Computed values

Within r²SCAN, the Σ3 (112)[1-10] symmetric tilt grain boundary in bcc W is found to have a shortest W-W distance of 2.72 Å.